Q: What does HSE06 on r2SCAN geometries give for an O atom (bonded to 3 In and 1 Zn; 3.79 Å from the defect) at an O vacancy with one H 3.6 Å away (charge -1; as H on metal; the missing O was bonded to 2 In, 1 Ga and 1 Zn; the metals nearest to the vacant site are Zn at 1.8 Å, In at 1.8 Å, Zn at 2.5 Å, In at 2.7 Å and In at 3.5 Å) in amorphous In-Ga-Zn oxide (In:Ga:Zn = 4:1:1) (remark: such values missed their lab check; a learned potential made the glass; it may ionize in a larger cell; metals trap two of the electrons, and in HSE06 such forms are almost never as stable as charge +1; the sign means little, as η is near 1)?
A: The ¹⁷O NMR quadrupolar coupling parameter C_Q is 3.06 MHz.